First-principles data

compound  system  theory  distance from the O atom to its nearest neighbour, Hf (charge 0) [Å]  displacement of the O atom from the lattice site (charge 0) [Å]
1T-HfS2  O_S center  HSE  2.10  0.74